{"formula": "Al₃As₂Sb", "sg": "No. 6", "case": "neutral vacancy on the arsenic sublattice (site 1 of 4), 48-atom supercell, referenced to the pure elements", "xc": "DFT (PBEsol)", "defect formation enthalpy ΔHf [eV]": 3.5}
{"formula": "Pb₄SeTe₃", "sg": "No. 47", "case": "neutral vacancy on the lead sublattice (site 1 of 3), 32-atom supercell, referenced to the pure elements", "xc": "DFT (r2SCAN)", "remark": "doubtful", "defect formation enthalpy ΔHf [eV]": 2.4}
{"formula": "CdAt2", "sg": "R-3m", "case": "sheet, 4 layers", "xc": "LAK", "calculated E_gap [eV]": 1.9}
{"formula": "La₂Ir₃CuP₄", "sg": "No. 115", "xc": "v2-sregTM", "DOS near EF (about ±0.4 eV) [states/eV per atom]": 0.420}
{"formula": "Nb₈Co(100) surface", "sg": "No. 139", "case": "film thickness 9.6 Å", "xc": "HISS", "net magnetization [Bohr magnetons per atom]": 0.3}
{"formula": "SrFe₂ZrO₆(110) surface", "sg": "No. 31", "case": "film thickness 8.8 Å", "xc": "hybrid DFT (HSE06)", "remark": "not the ground state; doubtful: it includes the strain energy of another functional's geometry", "specific surface energy [J/m²]": 1.5}
{"formula": "YRh₄Ga₂Al", "sg": "No. 166", "case": "neutral rhodium antisite on the gallium site, 32 atoms/cell", "xc": "DFT (PBEsol)", "DOS near EF (about ±0.4 eV) [states/eV per atom]": 0.374}
{"formula": "Ag8Cu", "sg": "C2/m", "case": "(001) surface, 10.7 Å film", "xc": "WC", "work function φ [eV]": 4.2}
{"formula": "LaZnPO(100) surface", "sg": "No. 129", "case": "film thickness 6.0 Å", "xc": "BEEF-vdW", "remark": "doubtful: it includes the strain energy of another functional's geometry", "specific surface energy [J/m²]": 1.0}
{"formula": "Cu3PS4", "sg": "Pmn21", "case": "Pd substituting for Cu (site 1 of 2), 1 in 12", "xc": "hybrid DFT (HSE06)", "calculated widest DOS gap near the Fermi level EF [eV]": 0.998, "calculated highest occupied to lowest unoccupied eigenvalue gap [eV]": 0.910, "net spin magnetic moment per cell [μ_B]": 1, "largest single-site spin moment (m_max) [μ_B]": 0.548}
{"formula": "Ag₈Al", "sg": "No. 139", "xc": "EAM (force field)", "Hill-averaged shear modulus GH [GPa]": 29.81, "Young's modulus (Voigt–Reuss–Hill average) [GPa]": 81.35, "C11 [GPa]": 151.5, "C12 [GPa]": 60.06, "C13 [GPa]": 88.71, "C33 [GPa]": 121.4}
{"formula": "Rb2PdF6", "sg": "Fm-3m", "case": "(111) surface, 19.8 Å film", "xc": "r²SCAN+D3(BJ)-ATM", "IP [eV]": 7.4}
{"formula": "HfTiZr8In2", "sg": "C2/m", "xc": "DFT (r2SCAN)", "volume [Å³/atom]": 22}
{"formula": "Ru₅Rh(101̄0) surface", "sg": "No. 155", "case": "film thickness 4.0 Å", "xc": "hybrid DFT (HSE06)", "remark": "doubtful: it includes the strain energy of another functional's geometry", "specific surface energy [J/m²]": 3.3}
{"formula": "Ga2AlBN4", "sg": "P-42m", "case": "Si substituting for B, 1 in 4", "xc": "r²SCAN+SOC", "ΔE_sub [eV]": 0.7}
{"formula": "NbNiB₂", "sg": "No. 62", "case": "aluminum dopant on a nickel site, 12.5% Al substitution", "xc": "r²SCAN+SOC", "DOS near EF (about ±0.4 eV) [states/eV per atom]": 0.347}
{"formula": "Mg₄Pd₂Ag₃", "sg": "No. 164", "xc": "r²SCAN+D3(BJ)-ATM", "DOS near EF (about ±0.2 eV) [states/eV per atom]": 0.331}
{"formula": "SrCuGe", "sg": "No. 129", "case": "neutral vacancy on the copper sublattice, 24-atom supercell, referenced to the pure elements", "xc": "DFT (PBEsol)", "defect formation enthalpy ΔHf [eV]": 0.9}
{"formula": "MgHgTeSe", "sg": "No. 6", "xc": "GLLB-SC", "effective mass of electrons [mₑ]": 0.12}
{"formula": "Pb₅S₄Se", "sg": "No. 87", "xc": "DFT (r2SCAN)", "harmonic average of the effective mass of holes over crystal directions [mₑ]": 0.148}
{"formula": "Y₅NiAu₄(101) surface", "sg": "No. 123", "case": "film thickness 3.4 Å", "xc": "DFT (r2SCAN)", "specific surface energy [J/m²]": 1.3}
{"formula": "Hf₃ZrV₄C₆N₂", "sg": "No. 6", "xc": "DFT (r2SCAN)", "DOS near EF (about ±0.4 eV) [states/eV per atom]": 0.370, "enthalpy of mixing ΔH_mix from the R3̄m end members Hf₂V₂C₃N and Zr₂V₂C₃N [meV per atom]": 0.230}
{"formula": "Pt₈In(001) surface", "sg": "No. 139", "case": "film thickness 7.9 Å", "xc": "mBEEF", "remark": "doubtful: it includes the strain energy of another functional's geometry", "specific surface energy [J/m²]": 1.8}
{"formula": "Na₂PbMnBr₆", "sg": "No. 146", "xc": "r²SCAN+rVV10", "largest single-site spin moment (m_max) [μ_B]": 4.598}
{"formula": "HfW2TiSi4", "sg": "Pm", "xc": "hybrid DFT (HSE06)", "DOS near EF (about ±0.4 eV) [states/eV per atom]": 0.225}
{"formula": "Cs₂ZrCl₄Br₂(100) surface", "sg": "No. 12", "case": "film thickness 12.8 Å", "xc": "DFT-LDA", "remark": "doubtful: it includes the strain energy of another functional's geometry", "specific surface energy [J/m²]": 0.1}
{"formula": "InNiGe", "sg": "F-43m", "case": "(110) surface, 4.2 Å film", "xc": "DFT (PBEsol)", "work function φ [eV]": 4.5}
{"formula": "TiMoGe₄", "sg": "No. 12", "case": "neutral vacancy on the germanium sublattice (next to 5 Ge, 3 Mo and 2 Ti), 36-atom supercell, referenced to the pure elements", "xc": "DFT (r2SCAN)", "defect formation enthalpy ΔHf [eV]": 1.9}
{"formula": "Nb₄Co₄SiGe₃", "sg": "No. 215", "xc": "DFT (PBEsol)", "mean clamped-ion dielectric constant": 22.57, "static refractive index n(0) averaged over directions": 4.751, "birefringence Δn (ne − no)": 0.000}
{"formula": "SrCuO6I", "sg": "P312", "case": "(11-20) surface, 10.3 Å film", "xc": "r²SCAN+D4", "remark": "doubtful: it includes the strain energy of another functional's geometry", "specific surface energy [J/m²]": 1.3}
{"formula": "Ag₂GeS₃", "sg": "No. 36", "case": "rhenium dopant on a germanium site, 25% Re substitution", "xc": "v2-sregTM", "net spin magnetic moment per cell [μ_B]": 0.993, "largest single-site spin moment (m_max) [μ_B]": 0.630}
{"formula": "CaBi2ZrO6", "sg": "R3", "case": "neutral Zr-on-Bi antisite (site 2 of 2), 30-atom cell", "xc": "DFT (PBEsol)", "net spin magnetic moment per cell [μ_B]": 1}